formula	case	method	remark	net areal density of Mo atoms added per cycle at 300 °C [atoms/nm²]	net areal density of Si atoms added per cycle at 300 °C [atoms/nm²]	net areal density of Mo atoms added per cycle at 400 °C [atoms/nm²]	net areal density of Si atoms added per cycle at 400 °C [atoms/nm²]
thermal ALD of MoSi2 on Mo/Si-terminated tetragonal MoSi2(110) from MoOCl4, then Si2Cl6, then H2	doses: 10 Pa for 2 s then 100 Pa for 10 s then 100 Pa for 10 s, with 5 s purges	a mean-field microkinetic model on RPBE//rev-vdW-DF2 (worse than guessing on published processes)	this model missed its lab check; some by-products' volatility is assumed; etching; that may be false, as this functional puts deposition too far uphill; the amount may depend on the film's assumed reach; etching may be this functional's error	-0.22	-0.44	-2.2	-4.4